First-principles data

compound & space group & system & method & result \\
\hline
Ti2AlC & P63/mmc, No. 194 & MAX phase, (10-10)[-12-10] shear, other stresses relaxed & r2SCAN & shortest Al-Al distance (among the unstrained crystal's neighbours, at the highest stress) 2.88 Å; longest Al-Al distance (among the unstrained crystal's neighbours, at the highest stress) 3.41 Å; shortest Ti-C distance (among the unstrained crystal's neighbours, at the highest stress) 2 Å; longest Ti-C distance (among the unstrained crystal's neighbours, at the highest stress) 2.24 Å; shortest Ti-Al distance (among the unstrained crystal's neighbours, at the highest stress) 2.87 Å; longest Ti-Al distance (among the unstrained crystal's neighbours, at the highest stress) 2.94 Å \\
scandium trialuminide & Pm-3m, No. 221 & L1_2, 2 GPa constant triaxial tension, additional tensile load along [111], other stress components relaxed, stress and strain referenced to the state under hydrostatic tension & r2SCAN & shortest Al-Al distance (among the unstrained crystal's neighbours, at the highest stress) 2.87 Å; longest Al-Al distance (among the unstrained crystal's neighbours, at the highest stress) 3.24 Å; shortest Al-Sc distance (among the unstrained crystal's neighbours, at the highest stress) 2.87 Å; longest Al-Sc distance (among the unstrained crystal's neighbours, at the highest stress) 3.24 Å \\